First-principles data

Compound & System & Method & Energy relative to the unstrained structure [meV/atom] & Average in-plane stress (σ_xx + σ_yy)/2 (tensile > 0) [GPa] \\
\hline
lime (CaO) & +1.6% biaxial strain in (111), no Poisson relaxation & PBEsol & 5.904 & 4.220 \\